Calculated properties

hydrogen interstitial in low-density a-InGaZnO<sub>4</sub> with a density of 5.53 g cm⁻³ (mean of O bonded to 3 In and 1 Zn) was studied in r²SCAN (remark: a learned potential made the glass; not checked against measurements), where its energy relative to the average O site (charge +1) equals 0.05 eV.